{"formula": "C8H10N2O4", "sg": "P-1, No. 2", "xc": "r²SCAN+rVV10", "conduction-band effective mass [m_0]": 5.90}
{"formula": "Eu(H2PO4)2", "sg": "P1, No. 1", "xc": "r²SCAN+rVV10", "conduction-band effective mass [m_0]": 0.50}